Computed values

## LaIr2B2 (Fddd)
DFT-r2SCAN results
formation energy: -0.85 eV/atom

## trigonal TlInCl6 (P312)
r2SCAN+rVV10 results
formation energy: -1.20 eV/atom

## tetragonal Ti2CuCd (P4/nmm)
DFT-r2SCAN results
formation energy: -0.10 eV/atom

## B1 SrTe
r2SCAN+rVV10 results
crystallographic density D_x: 4.83 g/cm³
atomisation energy per atom: 4.26 eV/atom
experimental value: density 4.83 g/cm³ (rock-salt), cohesive energy 165 kcal/mol, or 3.58 eV per atom

## NaB2AsO6 (R-3)
DFT-r2SCAN results
volume per atom: 9.7 Å³ per atom

## SiC: 4H-SiC with 3 O added and 1 C removed, in charge state +2, structure 68df30
PBEsol results
energy change from the start: -1.61 eV

## AuPb2 (P63mc), (0001) surface
r2SCAN+rVV10 results
surface energy per unit area: 0.53 J/m²

## CsCl-type LaTl
DFT-PBE results
formation energy: -0.42 eV/atom

## monoclinic Al2(CN2)3 (C2/m)
the learned potential PET-MAD results
MLIP energy of the lowest competing structure found relative to the crystal (both relaxed with the same MLIP): 80 meV per atom

## triclinic AgZnF5 (P-1)
r2SCAN+rVV10 results
formation energy: -1.79 eV/atom

## Sc3Hf5Sb4 (Amm2)
r2SCAN+rVV10 results
crystallographic density D_x: 8.96 g/cm³
energy relative to the most stable decomposition products: 41 meV per atom
atomisation energy per atom: 5.46 eV/atom
total density of states (TDOS) at E_F: 0.51 per eV per atom

## orthorhombic ReIr (100) surface (Pmma)
DFT-PBE results
surface energy per unit area: 2.84 J/m²